Relaxed structures from a DFT study of Ti substituting for Al at the coincidence interface of NiAl(110) with N-terminated wurtzite AlN(000-1)

They can include metastable forms and reference structures, such as a clean host or a free molecule. Learned potentials proposed many of the starting structures, and made any amorphous part.

A slab (Al97N44Ni54Ti, net moment 6.8 μB), relaxed in r2SCAN with the first 38 atoms held:
196
Lattice="0 8.0993 0 -11.4542 0 0 0 0 35.66" pbc="T T F"
N -9.78 0.406 13.835
N -4.585 1.871 13.835
N -7.696 2.583 13.781
N -10.831 3.317 13.76
N -2.509 4.079 13.802
N -5.62 4.825 13.829
N -8.712 5.543 13.826
N -0.382 6.274 13.809
N -3.549 7.023 13.772
N -6.683 7.758 13.758
N -1.451 1.138 13.863
Al -2.155 5.847 14.304
Al -3.206 0.655 14.429
Al -6.334 1.389 14.372
Al -9.443 2.183 14.405
Al -10.458 5.036 14.375
Al -5.301 6.611 14.374
Al -1.115 2.923 14.454
Al -4.247 3.633 14.496
Al -7.349 4.309 14.469
Al -8.4 7.311 14.474
Al -0.059 8.02 14.504
Ni -9.267 3.592 16.743
Ni -6.362 7.704 16.664
Ni -3.523 7.71 16.779
Al -7.821 1.606 16.923
Al -4.938 1.633 16.898
Al -2.098 1.623 16.938
Ni -6.432 3.643 16.889
Ni -0.684 3.629 16.87
Ni -3.584 3.658 16.941
Ni -9.199 7.661 16.92
Al -10.706 1.596 16.952
Al -10.674 5.668 17.004
Al -7.819 5.661 16.959
Al -4.978 5.652 16.973
Al -2.094 5.662 17.019
Ni -0.631 7.693 16.954
N -6.326 1.444 6.546
N -4.243 3.665 6.541
N -10.491 5.133 6.515
N -0.078 8.073 6.5
N -3.202 0.723 6.624
N -9.449 2.194 6.629
N -1.124 2.918 6.631
N -7.366 4.394 6.619
N -2.156 5.873 6.64
N -5.283 6.606 6.553
N -8.406 7.347 6.626
Al -9.85 0.407 6.948
Al -1.403 1.105 6.947
Al -4.622 1.936 6.921
Al -5.57 4.859 6.919
Al -0.35 6.331 6.904
Al -6.606 7.797 6.928
Al -7.655 2.588 6.961
Al -10.818 3.434 6.965
Al -2.547 4.087 6.974
Al -8.801 5.559 6.953
Al -3.588 7.039 6.977
N -9.772 0.4 8.892
N -1.465 1.147 8.892
N -4.56 1.859 8.895
N -7.714 2.622 8.901
N -10.828 3.327 8.91
N -2.482 4.087 8.912
N -5.63 4.804 8.892
N -8.729 5.556 8.896
N -0.418 6.29 8.902
N -3.518 7.028 8.921
N -6.675 7.759 8.903
Al -3.197 0.696 9.441
Al -6.317 1.422 9.38
Al -9.447 2.153 9.433
Al -1.122 2.892 9.439
Al -4.247 3.627 9.395
Al -7.361 4.376 9.435
Al -10.489 5.109 9.389
Al -2.142 5.844 9.442
Al -5.292 6.57 9.381
Al -8.406 7.315 9.431
Al -0.08 8.052 9.394
N -6.322 1.446 11.326
N -9.449 2.172 11.346
N -4.25 3.654 11.337
N -10.48 5.123 11.338
N -5.29 6.594 11.326
N -8.425 7.333 11.349
N -0.082 8.081 11.344
N -3.198 0.718 11.366
N -1.13 2.911 11.353
N -7.366 4.388 11.355
N -2.156 5.861 11.37
Al -6.671 7.783 11.837
Al -9.792 0.42 11.903
Al -1.453 1.159 11.92
Al -4.584 1.901 11.886
Al -7.701 2.623 11.862
Al -10.831 3.36 11.855
Al -2.51 4.093 11.883
Al -5.62 4.838 11.889
Al -8.735 5.574 11.894
Al -0.396 6.315 11.871
Al -3.549 7.051 11.851
Ni -9.237 1.586 18.943
Ni -6.388 1.629 18.948
Al -10.669 3.629 18.894
Al -7.838 3.628 18.894
Al -4.98 3.641 18.934
Al -2.099 3.642 18.927
Al -10.667 7.684 18.939
Al -7.788 7.687 18.891
Al -4.977 7.698 18.852
Al -2.122 7.695 18.908
Ni -3.551 1.632 18.976
Ni -0.673 1.609 18.972
Ni -6.402 5.649 19.004
Ni -9.22 5.661 18.996
Ni -3.561 5.67 18.975
Ni -0.652 5.667 18.979
Ni -9.243 3.633 20.933
Ni -0.661 3.638 20.939
Ni -6.388 7.687 20.927
Ni -3.552 7.69 20.923
Al -10.676 1.614 20.954
Al -7.817 1.611 20.961
Al -4.971 1.614 20.967
Al -2.106 1.613 20.967
Ni -6.401 3.639 20.98
Ni -3.538 3.642 20.978
Al -10.677 5.66 20.982
Al -7.824 5.661 21.004
Al -4.966 5.665 20.991
Al -2.1 5.668 20.98
Ni -9.233 7.687 20.971
Ni -0.668 7.692 20.954
Ni -9.248 1.596 22.972
Ni -6.39 1.622 22.98
Ni -3.546 1.618 22.975
Ni -0.657 1.601 22.955
Al -10.672 3.637 22.968
Al -7.845 3.636 23
Al -4.968 3.639 23.01
Al -2.079 3.641 22.991
Ni -6.393 5.644 23.016
Ni -9.265 5.673 23.035
Ni -3.533 5.654 23.002
Ni -0.651 5.676 23.003
Al -10.683 7.685 22.98
Al -7.806 7.686 22.997
Al -4.971 7.686 22.986
Al -2.112 7.684 22.981
Al -10.681 1.636 24.985
Al -7.817 1.613 24.992
Al -4.977 1.632 25.025
Al -2.108 1.612 24.951
Ni -9.265 3.636 25.046
Ni -0.623 3.627 25.003
Ni -6.442 3.652 25.043
Ni -3.497 3.651 25.026
Al -7.826 5.671 25.024
Al -4.969 5.668 25.033
Al -2.083 5.676 25.012
Ni -9.262 7.686 25.019
Ni -3.571 7.694 25.015
Ni -0.631 7.686 24.992
Al -10.691 5.629 25.076
Ni -6.393 7.696 25.055
Ni -9.289 1.604 26.921
Ni -0.678 1.573 26.892
Ni -3.492 1.626 26.983
Ni -6.439 1.674 27.03
Al -4.925 3.667 26.988
Ni -9.202 5.713 27.018
Ni -6.455 5.68 27.043
Ni -3.523 5.711 27.02
Al -2.096 7.709 26.978
Ni -10.666 3.67 27.144
Ti -1.985 3.665 27.09
Ni -0.648 5.749 27.058
Al -10.607 7.703 27.117
Al -5.042 7.724 27.125
Al -7.835 7.75 27.102
Al -7.942 3.571 27.156
Al -10.793 1.838 28.829
Ni -6.199 3.747 28.892
Ni -3.483 7.749 28.902
Ni -0.722 7.756 28.896
Al -4.926 1.673 29.029
Ni -3.482 3.698 28.97
Al -10.65 5.562 29.001
Ni -0.838 3.733 29.081
Al -7.902 5.435 29.053
Al -4.919 5.735 29.105
Al -2.116 1.631 29.177
Al -2.117 5.78 29.197

A slab (Al97N44Ni54Ti, net moment 6.8 μB), relaxed in r2SCAN with the first 38 atoms held:
196
Lattice="0 8.0993 0 -11.4542 0 0 0 0 35.66" pbc="T T F"
N -9.78 0.406 13.835
N -4.585 1.871 13.835
N -7.696 2.583 13.781
N -10.831 3.317 13.76
N -2.509 4.079 13.802
N -5.62 4.825 13.829
N -8.712 5.543 13.826
N -0.382 6.274 13.809
N -3.549 7.023 13.772
N -6.683 7.758 13.758
N -1.451 1.138 13.863
Al -2.155 5.847 14.304
Al -3.206 0.655 14.429
Al -6.334 1.389 14.372
Al -9.443 2.183 14.405
Al -10.458 5.036 14.375
Al -5.301 6.611 14.374
Al -1.115 2.923 14.454
Al -4.247 3.633 14.496
Al -7.349 4.309 14.469
Al -8.4 7.311 14.474
Al -0.059 8.02 14.504
Ni -9.267 3.592 16.743
Ni -6.362 7.704 16.664
Ni -3.523 7.71 16.779
Al -7.821 1.606 16.923
Al -4.938 1.633 16.898
Al -2.098 1.623 16.938
Ni -6.432 3.643 16.889
Ni -0.684 3.629 16.87
Ni -3.584 3.658 16.941
Ni -9.199 7.661 16.92
Al -10.706 1.596 16.952
Al -10.674 5.668 17.004
Al -7.819 5.661 16.959
Al -4.978 5.652 16.973
Al -2.094 5.662 17.019
Ni -0.631 7.693 16.954
N -6.326 1.444 6.546
N -4.243 3.665 6.541
N -10.491 5.133 6.515
N -0.078 8.073 6.5
N -3.202 0.723 6.624
N -9.449 2.194 6.629
N -1.124 2.918 6.631
N -7.366 4.394 6.619
N -2.156 5.873 6.64
N -5.283 6.605 6.552
N -8.406 7.347 6.626
Al -9.85 0.407 6.948
Al -1.402 1.105 6.947
Al -4.621 1.936 6.921
Al -5.57 4.859 6.919
Al -0.35 6.331 6.904
Al -6.606 7.796 6.928
Al -7.655 2.588 6.962
Al -10.818 3.434 6.965
Al -2.547 4.087 6.974
Al -8.801 5.559 6.953
Al -3.589 7.039 6.976
N -9.772 0.4 8.892
N -1.465 1.147 8.892
N -4.56 1.859 8.895
N -7.714 2.622 8.902
N -10.828 3.327 8.91
N -2.481 4.087 8.912
N -5.63 4.804 8.892
N -8.729 5.556 8.896
N -0.418 6.29 8.902
N -3.518 7.028 8.92
N -6.675 7.759 8.903
Al -3.197 0.696 9.441
Al -6.317 1.422 9.38
Al -9.447 2.153 9.433
Al -1.121 2.892 9.439
Al -4.247 3.627 9.395
Al -7.361 4.376 9.435
Al -10.489 5.109 9.389
Al -2.142 5.844 9.442
Al -5.292 6.57 9.38
Al -8.406 7.314 9.431
Al -0.08 8.052 9.394
N -6.322 1.446 11.326
N -9.449 2.172 11.346
N -4.25 3.654 11.337
N -10.48 5.123 11.338
N -5.29 6.594 11.326
N -8.425 7.332 11.349
N -0.082 8.081 11.344
N -3.198 0.718 11.366
N -1.13 2.911 11.353
N -7.366 4.388 11.355
N -2.156 5.861 11.37
Al -6.671 7.782 11.837
Al -9.792 0.419 11.903
Al -1.453 1.158 11.92
Al -4.584 1.901 11.886
Al -7.701 2.623 11.862
Al -10.831 3.36 11.855
Al -2.51 4.093 11.883
Al -5.62 4.839 11.889
Al -8.735 5.573 11.894
Al -0.396 6.315 11.871
Al -3.549 7.052 11.851
Ni -9.241 1.587 18.948
Ni -6.389 1.629 18.949
Al -10.67 3.629 18.891
Al -7.84 3.628 18.89
Al -4.981 3.64 18.932
Al -2.098 3.641 18.925
Al -10.67 7.684 18.941
Al -7.791 7.687 18.893
Al -4.975 7.698 18.855
Al -2.121 7.695 18.912
Ni -3.547 1.633 18.977
Ni -0.671 1.609 18.973
Ni -6.404 5.65 19.003
Ni -9.225 5.661 18.997
Ni -3.559 5.671 18.974
Ni -0.651 5.666 18.977
Ni -9.248 3.633 20.928
Ni -0.658 3.638 20.931
Ni -6.388 7.688 20.927
Ni -3.543 7.691 20.935
Al -10.682 1.614 20.962
Al -7.822 1.608 20.96
Al -4.968 1.612 20.965
Al -2.1 1.613 20.971
Ni -6.406 3.638 20.972
Ni -3.534 3.642 20.968
Al -10.681 5.658 20.987
Al -7.827 5.664 20.998
Al -4.965 5.667 20.984
Al -2.096 5.666 20.979
Ni -9.245 7.688 20.977
Ni -0.666 7.689 20.965
Ni -9.258 1.596 22.972
Ni -6.395 1.617 22.972
Ni -3.536 1.619 22.976
Ni -0.655 1.604 22.98
Al -10.678 3.635 22.986
Al -7.847 3.632 22.987
Al -4.973 3.636 22.985
Al -2.073 3.64 22.982
Ni -6.397 5.645 23.001
Ni -9.265 5.666 23.026
Ni -3.53 5.651 22.994
Ni -0.65 5.668 23.012
Al -10.686 7.684 23.004
Al -7.809 7.685 22.994
Al -4.968 7.686 22.983
Al -2.104 7.684 22.991
Al -10.679 1.641 25.023
Al -7.823 1.603 24.991
Al -4.984 1.621 25.005
Al -2.104 1.607 24.961
Ni -9.23 3.631 25.026
Ni -6.435 3.648 25.02
Ni -3.54 3.644 24.975
Ni -0.64 3.635 25.018
Al -7.825 5.677 25.019
Al -4.976 5.676 25.01
Al -2.096 5.681 25
Ni -9.261 7.682 25.027
Ni -6.389 7.698 25.046
Ni -3.563 7.696 25.025
Al -10.677 5.624 25.091
Ni -0.62 7.686 25.053
Ni -0.715 1.654 26.949
Ni -9.27 1.6 26.957
Ni -3.524 1.622 26.965
Ni -6.415 1.685 27.018
Al -4.943 3.667 26.966
Al -2.123 3.668 26.951
Ni -9.182 5.731 27.047
Ni -6.426 5.674 27.027
Ni -3.554 5.715 27.003
Ni -0.707 5.679 27.038
Al -2.091 7.713 27.002
Al -7.916 3.583 27.14
Ni -10.602 3.676 27.114
Al -5.029 7.725 27.123
Al -7.802 7.753 27.109
Ti -10.627 7.705 27.205
Al -10.773 1.847 28.886
Ni -6.196 3.741 28.889
Ni -3.502 3.692 28.91
Ni -0.852 3.694 28.869
Ni -3.467 7.739 28.92
Al -4.925 1.665 29.021
Al -10.689 5.496 29.006
Ni -0.73 7.738 28.967
Al -7.887 5.44 29.061
Al -4.923 5.736 29.095
Al -2.132 1.653 29.154
Al -2.123 5.727 29.179

A slab (Al97N44Ni54Ti, net moment 6.8 μB), relaxed in r2SCAN with the first 38 atoms held:
196
Lattice="0 8.0993 0 -11.4542 0 0 0 0 35.66" pbc="T T F"
N -9.78 0.406 13.835
N -4.585 1.871 13.835
N -7.696 2.583 13.781
N -10.831 3.317 13.76
N -2.509 4.079 13.802
N -5.62 4.825 13.829
N -8.712 5.543 13.826
N -0.382 6.274 13.809
N -3.549 7.023 13.772
N -6.683 7.758 13.758
N -1.451 1.138 13.863
Al -2.155 5.847 14.304
Al -3.206 0.655 14.429
Al -6.334 1.389 14.372
Al -9.443 2.183 14.405
Al -10.458 5.036 14.375
Al -5.301 6.611 14.374
Al -1.115 2.923 14.454
Al -4.247 3.633 14.496
Al -7.349 4.309 14.469
Al -8.4 7.311 14.474
Al -0.059 8.02 14.504
Ni -9.267 3.592 16.743
Ni -6.362 7.704 16.664
Ni -3.523 7.71 16.779
Al -7.821 1.606 16.923
Al -4.938 1.633 16.898
Al -2.098 1.623 16.938
Ni -6.432 3.643 16.889
Ni -0.684 3.629 16.87
Ni -3.584 3.658 16.941
Ni -9.199 7.661 16.92
Al -10.706 1.596 16.952
Al -10.674 5.668 17.004
Al -7.819 5.661 16.959
Al -4.978 5.652 16.973
Al -2.094 5.662 17.019
Ni -0.631 7.693 16.954
N -6.326 1.444 6.546
N -4.243 3.665 6.541
N -10.492 5.133 6.515
N -0.078 8.073 6.501
N -3.202 0.723 6.624
N -9.449 2.194 6.629
N -1.124 2.918 6.631
N -7.367 4.394 6.619
N -2.156 5.873 6.64
N -5.283 6.605 6.552
N -8.406 7.347 6.626
Al -9.85 0.407 6.948
Al -1.403 1.105 6.947
Al -4.621 1.936 6.921
Al -5.57 4.859 6.919
Al -0.35 6.331 6.904
Al -6.606 7.796 6.928
Al -7.655 2.587 6.962
Al -10.818 3.434 6.965
Al -2.547 4.087 6.974
Al -8.801 5.559 6.952
Al -3.589 7.039 6.977
N -9.772 0.4 8.892
N -1.465 1.147 8.892
N -4.56 1.859 8.895
N -7.714 2.622 8.901
N -10.828 3.327 8.91
N -2.481 4.087 8.912
N -5.63 4.804 8.892
N -8.729 5.556 8.896
N -0.418 6.29 8.902
N -3.518 7.028 8.92
N -6.675 7.759 8.903
Al -3.197 0.696 9.441
Al -6.317 1.422 9.38
Al -9.447 2.153 9.433
Al -1.121 2.892 9.439
Al -4.247 3.627 9.395
Al -7.361 4.376 9.435
Al -10.489 5.109 9.389
Al -2.142 5.844 9.442
Al -5.292 6.57 9.381
Al -8.406 7.314 9.431
Al -0.08 8.052 9.394
N -6.322 1.446 11.326
N -9.449 2.172 11.346
N -4.25 3.654 11.337
N -10.48 5.123 11.338
N -5.29 6.594 11.326
N -8.425 7.333 11.349
N -0.082 8.081 11.344
N -3.198 0.718 11.366
N -1.13 2.911 11.353
N -7.366 4.388 11.355
N -2.156 5.861 11.37
Al -6.671 7.783 11.837
Al -9.792 0.419 11.903
Al -1.453 1.159 11.92
Al -4.584 1.901 11.886
Al -7.701 2.623 11.862
Al -10.831 3.359 11.855
Al -2.51 4.093 11.883
Al -5.62 4.838 11.889
Al -8.735 5.574 11.894
Al -0.396 6.315 11.871
Al -3.549 7.052 11.851
Ni -9.239 1.586 18.945
Ni -6.387 1.63 18.949
Al -10.669 3.629 18.894
Al -7.84 3.629 18.892
Al -4.98 3.641 18.932
Al -2.098 3.641 18.926
Al -10.67 7.685 18.941
Al -7.789 7.687 18.892
Al -4.975 7.698 18.852
Al -2.121 7.695 18.911
Ni -3.549 1.633 18.977
Ni -0.673 1.609 18.972
Ni -6.402 5.649 19.006
Ni -9.223 5.663 18.997
Ni -3.561 5.67 18.976
Ni -0.652 5.665 18.976
Ni -9.247 3.634 20.934
Ni -0.657 3.638 20.934
Ni -6.384 7.689 20.925
Ni -3.547 7.691 20.935
Al -10.68 1.612 20.958
Al -7.821 1.61 20.958
Al -4.968 1.616 20.966
Al -2.102 1.614 20.97
Ni -6.404 3.639 20.975
Ni -3.536 3.641 20.97
Al -10.68 5.661 20.984
Al -7.825 5.663 21
Al -4.964 5.664 20.99
Al -2.098 5.666 20.98
Ni -9.239 7.688 20.973
Ni -0.67 7.69 20.962
Ni -9.251 1.595 22.973
Ni -6.393 1.62 22.962
Ni -3.541 1.622 22.976
Ni -0.657 1.604 22.974
Al -10.677 3.636 22.976
Al -7.838 3.634 22.996
Al -4.975 3.638 23.006
Al -2.075 3.64 22.983
Ni -6.394 5.644 23.005
Ni -9.262 5.672 23.029
Ni -3.532 5.651 22.998
Ni -0.653 5.669 23.009
Al -10.685 7.685 22.987
Al -7.81 7.686 22.991
Al -4.967 7.686 22.995
Al -2.112 7.684 22.988
Al -10.681 1.636 24.996
Al -7.807 1.604 24.991
Al -4.983 1.624 25.02
Al -2.112 1.606 24.956
Ni -9.243 3.635 25.026
Ni -3.52 3.646 24.982
Ni -0.62 3.634 25.022
Al -7.814 5.677 25.02
Al -4.974 5.67 25.033
Al -2.095 5.679 25.005
Ni -9.264 7.687 25.024
Ni -6.395 7.694 25.041
Ni -0.636 7.686 25.009
Ni -6.447 3.648 25.055
Al -10.678 5.631 25.067
Ni -3.576 7.695 25.058
Ni -9.28 1.586 26.915
Ni -0.695 1.63 26.908
Ni -3.491 1.619 26.99
Ni -6.426 1.671 27.044
Al -4.924 3.661 26.983
Al -2.066 3.661 26.963
Ni -9.194 5.714 27.008
Ni -3.511 5.697 27.031
Ni -0.665 5.688 27.022
Al -2.082 7.704 26.998
Ni -10.608 3.66 27.113
Ni -6.444 5.669 27.066
Al -10.644 7.694 27.104
Al -7.847 7.742 27.106
Al -7.971 3.568 27.164
Ti -5.032 7.714 27.192
Al -10.767 1.828 28.816
Ni -6.208 3.72 28.892
Ni -3.466 3.678 28.916
Ni -0.824 3.693 28.898
Ni -0.73 7.737 28.904
Al -10.65 5.517 28.957
Ni -3.473 7.726 28.971
Al -4.905 1.684 29.068
Al -7.886 5.445 29.067
Al -4.904 5.676 29.139
Al -2.089 1.639 29.154
Al -2.075 5.727 29.18

A slab (Al97N44Ni54Ti, net moment 6.8 μB), relaxed in r2SCAN with the first 38 atoms held:
196
Lattice="0 8.0993 0 -11.4542 0 0 0 0 35.66" pbc="T T F"
N -9.78 0.406 13.835
N -4.585 1.871 13.835
N -7.696 2.583 13.781
N -10.831 3.317 13.76
N -2.509 4.079 13.802
N -5.62 4.825 13.829
N -8.712 5.543 13.826
N -0.382 6.274 13.809
N -3.549 7.023 13.772
N -6.683 7.758 13.758
N -1.451 1.138 13.863
Al -2.155 5.847 14.304
Al -3.206 0.655 14.429
Al -6.334 1.389 14.372
Al -9.443 2.183 14.405
Al -10.458 5.036 14.375
Al -5.301 6.611 14.374
Al -1.115 2.923 14.454
Al -4.247 3.633 14.496
Al -7.349 4.309 14.469
Al -8.4 7.311 14.474
Al -0.059 8.02 14.504
Ni -9.267 3.592 16.743
Ni -6.362 7.704 16.664
Ni -3.523 7.71 16.779
Al -7.821 1.606 16.923
Al -4.938 1.633 16.898
Al -2.098 1.623 16.938
Ni -6.432 3.643 16.889
Ni -0.684 3.629 16.87
Ni -3.584 3.658 16.941
Ni -9.199 7.661 16.92
Al -10.706 1.596 16.952
Al -10.674 5.668 17.004
Al -7.819 5.661 16.959
Al -4.978 5.652 16.973
Al -2.094 5.662 17.019
Ni -0.631 7.693 16.954
N -6.326 1.444 6.546
N -4.243 3.665 6.542
N -10.491 5.133 6.516
N -0.078 8.073 6.501
N -3.202 0.723 6.624
N -9.449 2.194 6.63
N -1.124 2.918 6.631
N -7.366 4.394 6.619
N -2.156 5.873 6.639
N -5.283 6.605 6.553
N -8.406 7.347 6.626
Al -9.849 0.407 6.948
Al -1.403 1.105 6.947
Al -4.621 1.936 6.921
Al -5.57 4.859 6.919
Al -0.35 6.331 6.904
Al -6.606 7.797 6.928
Al -7.655 2.588 6.962
Al -10.818 3.434 6.965
Al -2.547 4.087 6.974
Al -8.801 5.559 6.952
Al -3.588 7.039 6.977
N -9.772 0.4 8.892
N -1.465 1.147 8.892
N -4.56 1.859 8.895
N -7.714 2.622 8.901
N -10.828 3.327 8.91
N -2.482 4.087 8.912
N -5.63 4.804 8.892
N -8.729 5.556 8.896
N -0.418 6.29 8.902
N -3.518 7.028 8.92
N -6.675 7.759 8.904
Al -3.197 0.696 9.441
Al -6.317 1.422 9.38
Al -9.447 2.153 9.433
Al -1.121 2.892 9.439
Al -4.247 3.627 9.395
Al -7.361 4.376 9.434
Al -10.489 5.109 9.389
Al -2.142 5.844 9.442
Al -5.292 6.57 9.381
Al -8.406 7.314 9.431
Al -0.08 8.052 9.394
N -6.322 1.446 11.326
N -9.449 2.172 11.346
N -4.25 3.654 11.337
N -10.48 5.123 11.338
N -5.29 6.594 11.326
N -8.425 7.332 11.349
N -0.082 8.081 11.344
N -3.198 0.718 11.366
N -1.13 2.911 11.353
N -7.366 4.388 11.355
N -2.156 5.861 11.37
Al -6.671 7.783 11.837
Al -9.792 0.419 11.903
Al -1.453 1.158 11.92
Al -4.584 1.901 11.886
Al -7.701 2.623 11.862
Al -10.831 3.359 11.854
Al -2.51 4.093 11.883
Al -5.62 4.838 11.889
Al -8.735 5.573 11.894
Al -0.396 6.315 11.871
Al -3.549 7.051 11.851
Ni -9.237 1.584 18.948
Ni -6.387 1.627 18.948
Al -10.669 3.628 18.893
Al -7.839 3.627 18.89
Al -4.98 3.64 18.933
Al -2.099 3.642 18.927
Al -10.67 7.684 18.941
Al -7.788 7.686 18.891
Al -4.975 7.697 18.853
Al -2.121 7.695 18.911
Ni -3.55 1.632 18.976
Ni -0.674 1.609 18.971
Ni -6.402 5.648 19.002
Ni -9.222 5.661 18.997
Ni -3.56 5.671 18.975
Ni -0.652 5.666 18.977
Ni -9.243 3.634 20.93
Ni -0.659 3.638 20.933
Ni -6.384 7.687 20.924
Ni -3.547 7.691 20.933
Al -10.681 1.614 20.956
Al -7.816 1.608 20.961
Al -4.968 1.615 20.968
Al -2.104 1.616 20.97
Ni -6.403 3.639 20.975
Ni -3.538 3.643 20.974
Al -10.681 5.66 20.983
Al -7.823 5.665 21
Al -4.964 5.666 20.988
Al -2.098 5.666 20.981
Ni -9.238 7.687 20.972
Ni -0.67 7.691 20.963
Ni -9.249 1.6 22.962
Ni -6.39 1.621 22.976
Ni -3.544 1.623 22.981
Ni -0.66 1.604 22.971
Al -10.68 3.64 22.969
Al -7.836 3.639 22.996
Al -4.978 3.641 23.005
Al -2.077 3.644 22.986
Ni -9.263 5.679 23.019
Ni -6.393 5.655 23.005
Ni -3.534 5.655 23.002
Ni -0.649 5.676 23.013
Al -10.677 7.688 22.988
Al -7.808 7.688 23.002
Al -4.97 7.69 22.988
Al -2.112 7.686 22.985
Al -10.68 1.641 24.987
Al -7.814 1.608 24.992
Al -4.986 1.632 25.025
Al -2.107 1.616 24.955
Ni -9.243 3.63 25.018
Ni -0.624 3.638 25.015
Ni -3.535 3.65 24.995
Al -7.822 5.671 25.023
Al -4.98 5.668 25.027
Al -2.09 5.675 25.002
Ni -9.263 7.683 25.036
Ni -3.565 7.697 25.033
Ni -0.632 7.686 25.005
Ni -6.462 3.647 25.079
Al -10.663 5.624 25.079
Ni -6.383 7.696 25.052
Ni -9.294 1.558 26.918
Ni -0.692 1.63 26.914
Ni -3.492 1.613 26.975
Ni -6.424 1.668 27.05
Al -4.944 3.667 27
Al -2.089 3.663 26.961
Ni -9.163 5.739 27.048
Ni -6.444 5.675 27.044
Ni -3.526 5.714 27.009
Ni -0.667 5.683 27.025
Al -2.075 7.704 26.982
Ni -10.6 3.667 27.104
Al -10.663 7.687 27.1
Al -5.018 7.719 27.135
Al -7.811 7.758 27.115
Ti -7.986 3.554 27.236
Al -10.748 1.824 28.827
Ni -6.196 3.748 28.944
Ni -3.463 3.69 28.919
Ni -0.803 3.696 28.876
Ni -3.44 7.74 28.914
Ni -0.722 7.742 28.905
Al -4.909 1.673 29.03
Al -10.646 5.52 28.965
Al -7.826 5.514 29.108
Al -4.88 5.728 29.108
Al -2.09 1.655 29.153
Al -2.075 5.724 29.171
